Computed values

## AlB2As3 (#156), neutral As on the Al site, 54-atom supercell
SCAN0 results
theoretical widest DOS gap near the Fermi level E_F: 1.254 eV
theoretical energy gap between occupied and unoccupied states: 1.254 eV

## AgCaAsO4 (#63), As-site Mo, 1 out of 4
optPBE-vdW results
remark: doubtful
total spin magnetic moment of the cell: 0.468 μ_B
maximum spin magnetic moment on a single atom: 0.334 μ_B